Simulation summary

ordered FeIn1.5Ga0.5Se4 in C2 was studied in r²SCAN (remark: doubtful: it includes the strain energy of another functional's geometry), where its enthalpy of mixing ΔH_mix from the I-42m end members FeIn2Se4 and FeGa2Se4 equals 3.376 meV atom⁻¹.